crystal & space group & system & functional & remark & result \\
\hline
carbon & No. 227 & vanadium at a substitutional site, charge 0, spin 1/2, about D2d symmetry, nucleus: C with 4 C at 1.54 to 1.56 Å, 2.97 Å from the atom with the most spin, mean of 4 alike & PBEsol on HSE06 geometries & not a gapped ground state in this method & ¹³C Fermi contact term a -0.81 MHz; dipolar ¹³C hyperfine coupling constant T (A∥ = a_iso + 2T) 0.69 MHz; Voronoi atomic spin population ρ 0.000 electrons \\
4H-silicon carbide & - & (Mg_Si + P_Si) complex, 4H polytype, charge +1, spin 1, on the quasi-cubic site of Si and the quasi-cubic site of Si, about C1 symmetry, nucleus: C with 3 Si at 1.85 to 1.87 Å and 1 Mg at 2.14 Å, 3.5 Å from the atom with the most spin & r2SCAN on HSE06 geometries & in a test radical the isotropic part was over 25% off the all-electron value & ¹³C Fermi contact term a 30.8 MHz; dipolar ¹³C hyperfine coupling constant T (A∥ = a_iso + 2T) 20.9 MHz \\